With harmonic transition-state theory on rev-vdW-DF2, we obtain for the decomposition of adsorbed CH3CH to adsorbed CH3C and adsorbed H on silicon-terminated TiSi(210) (indexed with b < c < a) (remark: this method missed its lab check on barriers) a log10(k_f/s⁻¹) at 200 °C of 4.8, a log10(k_f/s⁻¹) at 300 °C of 6.3, a log10(k_f/s⁻¹) at 400 °C of 7.4 and a lg(k_rev/s⁻¹) at 300 °C, site-normalised, unit coverages of 8.8.
With r2SCAN+rVV10, we obtain for the reaction Al* + TaCl5(g) → [1 Ta in Al's place, with 2 Cl adsorbed]* + AlCl3(g) at a top Al atom (originally bonded to 3 O) on amorphous Al2O3 at zero adsorbate coverage (1.11 nm² cell) (remark: not checked against measurements; one patch of a glass that a learned potential made) a conversion reaction energy of -1.68 eV.
Calculations on anatase TiO2 co-doped with 2 Sb on Ti and 2 N on O sites per 8 formula units (lowest arrangement found, stress-free, space group Pm, the ideal anatase cell's axes a ≤ b) with PBEsol (remark: not checked against measurements; functionals disagree on whether it's polar; includes local shifts around the defects) yield a site-averaged Ti polar displacement δ_a of 0.000 Å, a mean Ti polar displacement ⟨u_b⟩ of 0.004 Å and an avg. Ti polar shift ∥ c of 0.039 Å.
Calculations on a surface O atom (bonded to 3 Mo, and to Ga of the adsorbate; 0.2 Å above the adsorbate-free surface's top heavy atom; one of 2 alike) beside reacted GaEt3 (split into C4H10Ga (on O) and C2H5 (on Mo)) on Mo(110), with half a layer of O in threefold hollows (2×1) (coverage 0.89 per nm²) with r2SCAN on r2SCAN+rVV10 geometries (remark: other products may be lower) yield an atoms-in-molecules (AIM) charge on O in the ground state of -1.21 e, an O Bader charge (core-hole state, incl. hole charge) of -0.81 e and a peak-to-peak variation of the initial-state oxygen 1s shift among like atoms of 0.14 eV.
Calculations on gas-phase negative ion formation via e⁻ + CHFCl2 → CHFCl⁻ + Cl with ωB97M-V//ωB97X-D3(BJ) (remark: not checked against measurements) yield a 0 K thermochemical threshold energy of 2.30 eV.
With CCSD(T)//ωB97X-D3(BJ), we obtain for gaseous TiI4 (name: titanium tetraiodide) (remark: not checked against measurements) an adiabatic ionization energy of 9.17 eV.
Calculations on wurtzite ZnO with 50% Mg on the cation sublattice ((0001) film at +1% biaxial strain, one quasi-random Zn24Mg24O48 cell, lowest unconstrained path found for polarization reversal in 48 formula units) with PBEsol (remark: not checked against measurements) yield a ferroelectric switching barrier of 48.6 meV per formula unit.
With r2SCAN+rVV10, we obtain for NaCl-type ZnO with Mg substituting 75% of the cations (stress-free, one quasi-random Mg36Zn12O48 cell) (remark: not checked against measurements) a cell parameter a of 4.211 Å.
Calculations on the reaction 2 Rh(CH2CHCH2)(CO)2(g) + 5 Al(CH3)3(g) → Rh2Al5(s) + 21/2 C2H2(g) + 4 CO(g) + 17 H2(g) with r2SCAN+rVV10//rev-vdW-DF2 (remark: this method missed its lab check, putting depositions too far uphill) yield an electronic contribution to the reaction energy of 30.23 eV, a Gibbs free energy change at 200 °C for gaseous reactants and products each at 1 bar of 12.73 eV, a Gibbs free energy change at 300 °C for gaseous reactants and products each at 1 bar of 9.84 eV and a Gibbs free energy change at 400 °C for gaseous reactants and products each at 1 bar of 6.91 eV.
Calculations on the Ru(CH3C(CH2)CC(CH2)CH3) surface species on the (10-11) facet of Ru with r2SCAN+rVV10//rev-vdW-DF2 (remark: the same calculation in rev-vdW-DF2 missed its lab check) yield an E_f [reference phases: Ru(s), CH4(g), H2(g)] of 5.52 eV.
With optB88-vdW//rev-vdW-DF2, we obtain for CoCl2 on the mixed aluminum/cobalt-terminated CoAl (110) surface (remark: the same calculation in rev-vdW-DF2 missed its lab check on binding energies) a harmonic free energy of adsorption at 10 Pa and 200 °C of -1.61 eV, a harmonic free energy of adsorption at 10 Pa and 300 °C of -1.35 eV and a harmonic free energy of adsorption at 10 Pa and 400 °C of -1.08 eV.
Calculations on a Ga atom (bonded to 5 O at 1.90 to 1.99 Å) in amorphous indium gallium oxide with an atomic In:Ga ratio of 1:1 (defect-free, quenched sample 2) with r2SCAN with semicore states (remark: such values missed their lab check; a learned potential made the glass) yield a ⁷¹Ga QCC (C_Q) of 15.1 MHz.
With PBEsol, we obtain for Sb-doped m-Hf0.5Zr0.5O2 (P21/c), 6.25 cat% Sb, with 1.56% compensating O vacancies (stress-free, one quasi-random Hf15Zr15Sb2O63 cell) an orientationally averaged static dielectric constant, clamped cell of 20.6, a minimum principal value of the static relative permittivity tensor at fixed strain of 17.5, a second-largest principal static permittivity at constant strain of 21.5 and a highest principal component of the static clamped-strain permittivity of 22.8.
With optB88-vdW//rev-vdW-DF2, we obtain for AlH2(N(CH3)2) adsorbed at the Al-terminated (100) face of RuAl (remark: the same calculation in rev-vdW-DF2 missed its lab check on binding energies) a harmonic free energy of adsorption at 10 Pa and 200 °C of -1.29 eV, a harmonic free energy of adsorption at 10 Pa and 300 °C of -1.00 eV and a harmonic free energy of adsorption at 10 Pa and 400 °C of -0.72 eV.
With r²SCAN, we obtain for one O atom captured by the Ti monovacancy in tetragonal TiAlN2 (I41/amd, tetragonal) (O next to 1 N and 1 Al, one Al atom moved from its own site to a site of Ti, host N displaced off the lattice sites) a q_Bader(O) of -0.94 e and an oxygen atomic volume V from Bader partitioning of 9.3 Å³.
With BEEF-vdW on rev-vdW-DF2 geometries, we obtain for an ordered monolayer of the thiol C8H18S (R-SH → RS* + ½ H2, R = octyl) on bare (100)-oriented copper surface (4.51 molecules per nm², 2 per cell) (remark: this kind of calculation missed its lab check; without the metal adatoms that real thiolates bind; such changes were mostly too negative) a Φ_coated − Φ_uncoated of -1.76 eV.
Calculations on Nb_{i} in diamond cubic Si (Fd-3m, cubic) (net spin 3 μB at charge +2 and 2 μB at charge +1) with DD-r2SCAN yield a ΔQ in the one-dimensional configuration coordinate diagram (+2/+1) of 0.87 amu^½ Å and a maximum atomic displacement between charge states +2 and +1 of 0.05 Å.
With r²SCAN, we obtain for Ru-for-Ti substitution at the (011) twin interface in TiSi2 with the C54 structure (most stable site, one solute atom per 1.13 nm², with a the shortest axis and c the longest) a distance between the ruthenium solute and its closest silicon neighbor of 2.46 Å, a distance between the ruthenium solute and its closest titanium neighbor of 3.19 Å, a Ru solute charge from Bader analysis of -0.71 e and a Voronoi volume of the Ru solute of 13.9 Å³.
Calculations on P substituting for Si at the Σ5 (310)[001] symmetric tilt grain boundary in fluorite CoSi2 (1.12 solute atoms per nm²) with LAK + Landauer transport (remark: the same calculation in r2SCAN missed its lab check on pure metals' clean boundaries; a lower structure may exist; may not be converged) yield a solute contribution to the specific grain boundary resistance of 0.12 fΩ m², an ASR (area-specific resistance) of 2.59 fΩ m², an average reflection probability R of 67.1 % and a Landauer conductance divided by cross-sectional area of 0.2590 ×10¹⁵ S/m².
With r²SCAN, we obtain for polar orthorhombic (Pca21) HfO2 with Al on 6.25% of the cation sites and compensating vacancies on 1.56% of the O sites ((001) film at -2% biaxial strain, one quasi-random Hf30Al2O63 cell, uniform polarization reversal through the tetragonal structure) (remark: the same calculation in r2SCAN+rVV10 missed its lab check; real films switch at far lower fields) an intrinsic coercive field for forward switching, from the steepest slope of the energy path of 20.7 MV/cm and a homogeneous-switching coercive field from the path's steepest slope, backward of 11.8 MV/cm.
With TASK, we obtain for W-on-In substitutional defect near the amorphous HfO2/amorphous In3GaZn2O8 heterointerface (1.3 Å into the amorphous In3GaZn2O8 from interface 1) (remark: one site in one model; the glass itself may hold the carrier; includes a wider rearrangement of the stack; the same calculation in HSE06 missed its lab check) a thermodynamic transition level ε(+3/+1) relative to the valence band maximum of amorphous In3GaZn2O8 of 1.62 eV and a thermodynamic transition level ε(+1/0) relative to the valence band maximum of amorphous In3GaZn2O8 of 2.02 eV.
Calculations on a supported W3 cluster on CH3-modified SiO2(101) (α-cristobalite phase, Si-CH3 density 4.9 nm⁻²) (lowest form found, unreacted with the surface) with r2SCAN+rVV10 (remark: this method missed its lab check; rests on an intact structure that is metastable against reacting with the surface) yield an energy gain per atom on clustering of isolated adatoms (positive if clustering is favourable) of 2.72 eV, a detachment energy of one atom to an isolated adatom of 4.35 eV, an energy per atom relative to the bulk metal of 5.30 eV and an E_b/n relative to isolated gas-phase atoms (positive = bound) of 3.06 eV.
With PBE0-D3(BJ)//ωB97X-D3(BJ), we obtain for gaseous GaMe2(OAc) (name: (acetato)dimethylgallium) (remark: not checked against measurements) an ionisation energy (vertical) of 9.71 eV and an adiabatic ionization energy of 8.83 eV.
With ωB97M(2) with measured sublimation enthalpies and rev-vdW-DF2's formation energy of the solid, we obtain for the reaction TaBr5(g) + 9 SiH2I2(g) → TaSi2(s) + 9/2 SiI4(g) + 5/2 SiBr2(g) + 9 H2(g) (remark: the same calculation in ωB97M-V missed its lab check) an enthalpy of reaction at 298 K of 1.98 eV.